First-principles data

Q: What does HSE06+D3 give for a sheet of SiP (two layers, turned 180°, P over a hollow)?
A: The ionization energy is 6.0 eV.

Q: What does mTASK give for Ge2SeTe in Pm, no. 6?
A: The calculated band gap is 0.4 eV.

Task: estimate the r2SCAN result for CsKAu2Cl8 in C2, no. 5 (superlattice period 1 + 1).
Answer: volume 30 Å³/atom

Task: estimate the PBEsol result for La2C2N4BrCl in Pm (1 + 1 superlattice).
Answer: volume 16 Å³/atom

Task: estimate the HSEsol result for MnFeNi4GaSi in P4mm, no. 99 (superlattice period 2 + 2).
Answer: net moment 1.1 μB/atom

Task: estimate the r²SCAN+rVV10 result for TiPdNiAl in F-43m, no. 216 (remark: doubtful: it includes the strain energy of another functional's geometry).
Answer: energy of formation -0.7 eV/atom

Q: What does OFR2 give for Zr2InAl in Cmmm, no. 65?
A: The energy of formation is -0.4 eV/atom.

Task: estimate the r2SCAN result for TiCoNiAl2 in Pc (2 + 2 superlattice).
Answer: net moment 0.2 μB/atom

Task: estimate the r2SCAN result for CuGeAsTe in R3m, no. 160.
Answer: lattice constant a 4.111 Å, lattice constant c 20.12 Å, density 5.731 g/cm³, mean distance to the nearest neighbour 2.438 Å and mean distance from Ge to its 4 nearest neighbours 2.574 Å

Task: estimate the HSE06+D3 result for YLuH2ClI3 in P3m1, no. 156 (superlattice period 2 + 2).
Answer: volume 25 Å³/atom

Task: estimate the PBEsol result for VB (vanadium monoboride) in Pnma, no. 62.
Answer: density of states within about 0.4 eV of the Fermi level 0.301 states/eV per atom

Task: estimate the CHGNet 0.3.0 (machine-learned potential) result for Sc2VPO8 in I-4m2 (1 + 1 superlattice).
Answer: shear modulus (Hill average) 46.84 GPa, Young's modulus (Hill average) 127.9 GPa, highest zone-centre vibration of the computed cell 972.2 cm⁻¹, Poisson's ratio (Hill average) 0.365, longitudinal speed of sound in a polycrystal 7.818 km/s and transverse speed of sound in a polycrystal 3.599 km/s